Calculated properties

Within r2SCAN, Mg2C (Fm-3m) is found to have a magnetization M of 0.00 Bohr magnetons per atom.
Pr7Ni3 (P63mc) was studied in r2SCAN, where its volumetric mass density equals 6.96 g cm⁻³, its energy relative to competing phases equals 6 meV per atom and its D(E_F) equals 1.00 per eV per atom.